Computed values

r2SCAN+U predicts that MnTl₂F₄ in I4/mmm, no. 139 has a ΔHf of -2.4 eV/atom.
DFT (r2SCAN) gives PtSrP₂O₇ in Imma, no. 74 a ΔHf of -2.3 eV/atom.
r2SCAN+U gives Fe₄Mn₂BaO₁₁ in Cc, no. 9 a ΔHf of -2.0 eV/atom.
r2SCAN+rVV10 gives C₉H₂₁CuIN₃ in P1̄, no. 2 a ΔHf of -0.2 eV/atom.
r2SCAN+rVV10 predicts that Tl3Ce3InS8 in R-3m has a ΔHf of -1.4 eV/atom.
DFT (r2SCAN) predicts that NiFe in Cm, no. 8 has a ΔHf of 0.0 eV/atom.
r2SCAN+U predicts that Ti₂LaSr₂O₇ in Cm, no. 8 has a ΔHf of -3.5 eV/atom.
r2SCAN+rVV10 gives C₁₂H₁₀O₄S₂ in P1̄, no. 2 a ΔHf of -0.3 eV/atom.